* CsNa2LiF4 (cesium sodium lithium fluoride) in Cmcm: r2SCAN electron density-of-states effective mass 0.54 m0, N_c at room temperature 1e+19 per cm³, gap to the next-higher conduction band 0.95 eV, m_h 6.5 m0, hole DOS effective mass 17 m0, N_v at room temperature 1.8e+21 per cm³
* ZrNiRu2B (zirconium nickel ruthenium boride) in P4/mmm: r2SCAN bare plasma frequency ω_pl 3.14 eV, Fermi-surface rms average of v_F 4.52 ×10⁵ m/s, ρλ 24.6 ×10⁻¹⁶ Ω m², lowest free-carrier plasma energy 2.18 eV, maximum Drude plasma frequency 3.53 eV, best-axis ρλ 19.6 ×10⁻¹⁶ Ω m²
* CuMnBr5 (copper manganese bromide) in C2/c: r2SCAN+U+rVV10 calculated energy gap E_g in the insulating spin channel 3.21 eV
* La3PdN (lanthanum palladium nitride) in Pnma: r2SCAN perceptual lightness L* 73, a* value -1, b* 13, metric chroma C*_ab 14
* Lu3IrO7 (lutetium iridium oxide) in P21/m: HSE06 calculated minimum direct energy gap 1.84 eV
* Y2ZrAg in P4/mmm: r2SCAN net magnetization 0.00 Bohr magnetons per atom
* Mn2CoAl intermetallic in P4mm: r2SCAN E_f -0.28 eV/atom
* CaLaCuGe (calcium lanthanum copper germanide) in F-43m: r2SCAN perceptual lightness L* 77, a* value -4, b* -9, metric chroma C*_ab 10
* Y7In3N2 (yttrium indium nitride) in Cmmm: r2SCAN elastic stiffness constant C44 49.2 GPa, elastic stiffness constant C55 63.7 GPa, elastic stiffness constant C66 40.1 GPa
* Cu2Te2O5Br2 in P-4: r2SCAN band gap pressure coefficient -13.4 meV/GPa, calculated ∂E_g/∂(ln V) 0.38 eV, calculated volume deformation potential of the minimum direct band gap 0.08 eV, volume dependence of the magnetic moment, ∂ln m/∂ln V 0.11, incompressibility K 28.3 GPa
* Mg7Zn2In2 in C2/m: r2SCAN average atomic basin volume of magnesium from Bader analysis 10.0 Å^3, average atomic basin volume of zinc from Bader analysis 43.2 Å^3, average atomic basin volume of indium from Bader analysis 38.4 Å^3
* strontium digermanide in P63mc: r2SCAN electric field gradient V_zz at Sr -0.72 ×10²¹ V/m², η of the EFG at Sr 0.00, unsigned quadrupole coupling constant (QCC) of Sr 5.30 MHz, highest-frequency Sr NQR line 0.884 MHz
* La2MgPd4Ga3 intermetallic in P-4m2: r2SCAN unscreened intraband plasma energy 4.40 eV, smallest principal Drude plasma energy ħω_p 3.64 eV, lowest bulk plasmon energy 11.30 eV, Q_LSP (−ε′/ε″) at 633 nm 0.79, solar absorptance α_s (opaque) 35 %, daylight transmittance of a 10 nm film 39 %
* CoV4S8 (cobalt vanadium sulfide) in P63/mmc: r2SCAN largest local spin moment inside an integration sphere 2.13 μ_B, energy difference E_non-AM − E_AM between the most stable non-altermagnetic and altermagnetic orders -1.0 meV per magnetic atom
* Fr2MgSe2 (francium magnesium selenide) in Ibam: r2SCAN+rVV10 shifted to the HSE06 gap refractive index along the a axis at 589 nm 2.11, RI at 589 nm (along b) 2.10, RI at 589 nm (along c) 2.13
* TiPtCu2 intermetallic in P21/m: r2SCAN bare plasma frequency ω_pl 3.60 eV, Fermi-surface rms average of v_F 3.16 ×10⁵ m/s, ρλ 14.2 ×10⁻¹⁶ Ω m², lowest free-carrier plasma energy 3.34 eV, maximum Drude plasma frequency 3.82 eV, best-axis ρλ 13.1 ×10⁻¹⁶ Ω m²
* RuI3Cl in Cmcm: r2SCAN+rVV10 conduction-band effective mass 0.92 m0
* FeIr intermetallic in I41/amd: r2SCAN real relative permittivity (n² − k²) at 633 nm -5.2, imaginary relative permittivity (2nk) at 633 nm 44
* PmRhH6 (promethium rhodium hydride) in R-3m: r2SCAN shifted to the HSE06 gap n_o(589 nm) 2.79, RI at 589 nm (along c) 2.91
* Ca4Cu5Ge3 (calcium copper germanide) in Cm: r2SCAN bare plasma frequency ω_pl 2.50 eV, Fermi-surface rms average of v_F 4.19 ×10⁵ m/s, ρλ 39.3 ×10⁻¹⁶ Ω m², lowest free-carrier plasma energy 1.62 eV, maximum Drude plasma frequency 3.31 eV, best-axis ρλ 23.6 ×10⁻¹⁶ Ω m²
* Rb2MnSe2 (rubidium manganese selenide) in Ibam: r2SCAN mean-field estimate of the ordering temperature 589 K, T_CW -608 K
* Sc2Zn5Sn in Cmcm: r2SCAN electric field gradient V_zz at Sn -1.87 ×10²¹ V/m², η of the EFG at Sn 0.18
* CoCaBN in P4/nmm: r2SCAN Ca 3d projected DOS at the Fermi level (states/eV per Ca atom) 0.068, Co 3d projected DOS at the Fermi level (states/eV per Co atom) 0.85, B 2p projected DOS at the Fermi level (states/eV per B atom) 0.17, N 2p projected DOS at the Fermi level (states/eV per N atom) 0.13
* PaPt6In intermetallic in P4/mmm: r2SCAN unscreened intraband plasma energy 1.26 eV, smallest principal Drude plasma energy ħω_p 1.04 eV, lowest bulk plasmon energy 13.61 eV, solar absorptance α_s (opaque) 43 %, daylight transmittance of a 10 nm film 13 %, hyperbolic bandwidth 0.00 eV